Substitutional aluminum on the zinc site in Zn4Pt2Rh in I4/mmm (x_Al = 12.5%) was studied in rev-vdW-DF2, where its density of states within about 0.4 eV of the Fermi level equals 0.289 states/eV per atom. Within TASK, ScLuC3N6 in R3 (remark: doubtful) is found to have a mean electron effective mass of 1.24 m_e. Within r2SCAN+SOC, a neutral gold monovacancy in AuNb2C in R-3m (calculated in a cell of 28 atoms) is found to have a density of states within about 0.4 eV of the Fermi level of 0.519 states/eV per atom. A neutral sulfur-on-selenium antisite (next to 1 Pt and 2 Sn) in a sheet of PtSnS2Se2 (calculated in a cell of 36 atoms) was studied in HISS+SOC (remark: doubtful), where its ionization energy equals 6.43 eV. The (100) surface of Pt4BaSi4 in I4/m (d_slab = 8.4 Å) was studied in DFT (PBEsol), where its density of states within about 0.2 eV of the Fermi level equals 0.332 states/eV per atom. In2Pd3Sb in Cmcm was studied in HSE06 hybrid DFT, where its density of states within about 0.4 eV of the Fermi level equals 0.369 states/eV per atom. Si substituting for As in In2Ga4As3Sb3 in P31m (1 in 9) was studied in PET-OMat-S (machine-learned potential), where its substitution energy equals 1.02 eV. Within MACE-MPA-0 (machine-learned potential), the (001) surface of AuPd6Fe2 in Fmmm (d_slab = 11.7 Å) is found to have a surface energy of 1.75 J/m2. Within HSE06 hybrid DFT, a neutral silicon monovacancy (next to 2 Ge, 4 Mo, 4 Ru and 4 Si) in Ru3Mo2Si3Ge2 in P2/m (calculated in a cell of 30 atoms) is found to have a density of states within about 0.4 eV of the Fermi level of 0.443 states/eV per atom. The (100) surface of Ir4Ru5 in I4/mmm (d_slab = 4.0 Å) was studied in HSE06 hybrid DFT, where its work function equals 4.31 eV. The neutral carbon interstitial in PdRh2Si2 in P4/mbm (calculated in a cell of 30 atoms) was studied in HSE06 hybrid DFT, where its density of states within about 0.4 eV of the Fermi level equals 0.235 states/eV per atom. The (11-20) surface of RhCsSe2 in P-3m1 (d_slab = 11.6 Å) was studied in r2SCAN meta-GGA, where its electron affinity equals 2.48 eV. Within HSE06 hybrid DFT, substitutional bromine on the sulfur site in 2H-niobium disulfide (x_Br = 6.25%) (remark: doubtful: the cells may differ in a second way, such as a distortion that only some of them made, so their differences needn't come from the stated change) is found to have a density of states within about 0.4 eV of the Fermi level of 0.400 states/eV per atom. Cs4ZnCd3As4 in I-42m was studied in DFT (PBEsol), where its density equals 5.713 g/cm³, its mean distance to the nearest neighbour equals 2.972 Å, its lattice constant a equals 6.435 Å, its lattice constant c equals 17.32 Å, its mean distance from Cd to its 4 nearest neighbours equals 2.778 Å and its mean distance from Zn to its 4 nearest neighbours equals 2.669 Å. Within r2SCAN+SOC, a neutral carbon monovacancy (site 2 of 4) in Ti5HfC3 in C2/m (36-atom supercell, referenced to the pure elements) (remark: doubtful: it includes the strain energy of another functional's geometry) is found to have a formation energy of 2.71 eV. A neutral La vacancy in SrLaAuGe in F-43m (32-atom cell) was studied in HSE06 hybrid DFT, where its density of states within about 0.4 eV of the Fermi level equals 0.307 states/eV per atom. An ultrathin sheet of indium monosulfide was studied in r2SCAN meta-GGA, where its ionization energy equals 6.61 eV. A neutral Ag interstitial in Cr2AgS4 in I41/amd (28-atom cell, from the pure elements) was studied in r2SCAN meta-GGA, where its formation energy equals 0.72 eV. Within DFT (PBEsol), the neutral fluorine interstitial in Ga3InSe4Te2 in Cm (30-atom supercell, referenced to the pure elements) is found to have a formation energy of -2.09 eV. The (100) surface of MgAuZn2 in I-4m2 (12.2 Å film) was studied in HSE06 hybrid DFT, where its calculated band gap equals 0.00 eV. The (110) surface of AgCu3 in P4/mmm (5.7 Å film) was studied in r2SCAN meta-GGA, where its work function equals 4.51 eV. Ga2ScY5O2 in Amm2 was studied in TASK, where its calculated band gap equals 0.00 eV. Within r2SCAN meta-GGA, substitutional niobium on the zirconium site in Zn2ZrHf in P4/mmm (1 of 8 replaced) is found to have a substitution energy of 0.87 eV. Substitutional barium on the lanthanum site in LaAcK2S4 in P2/m (1 of 4 replaced) was studied in MS-PBEl, where its largest spin moment on one atom equals 0.074 μB. HfPtZn in P-62m was studied in rMS-RPBEl, where its density of states within about 0.4 eV of the Fermi level equals 0.572 states/eV per atom. Substitutional zirconium on the scandium site (12-fold site) in AuPd2Sc5 in I4/mcm (1 of 20 replaced) was studied in SevenNet-l3i5 (machine-learned potential), where its substitution energy equals 0.40 eV. The (010) surface of Y4N2STe2 in C2/m (d_slab = 7.9 Å) was studied in vdW-DF-cx, where its electron affinity equals 2.79 eV. Within r2SCAN meta-GGA, Pb2Zn2KRb3 in Pm is found to have a formation energy of -0.21 eV/atom. An ultrathin sheet of MoWSSe3 was studied in HSE06 hybrid DFT (remark: doubtful), where its ionization energy equals 5.96 eV. Within r2SCAN meta-GGA, the (100) surface of Pt2Ti2Mg in P4/mbm (d_slab = 11.3 Å) is found to have a density of states within about 0.2 eV of the Fermi level of 0.957 states/eV per atom. A neutral ruthenium monovacancy (14-fold site) in Al6Cu2IrRu3 in P4/mmm (calculated in a cell of 48 atoms) was studied in BEEF-vdW, where its density of states within about 0.4 eV of the Fermi level equals 0.449 states/eV per atom. Within DFT-LDA, a neutral native scandium interstitial in AlGaScN3 in Cmc21 (24-atom supercell, referenced to the pure elements) (remark: doubtful: it includes the strain energy of another functional's geometry) is found to have a formation energy of 3.30 eV.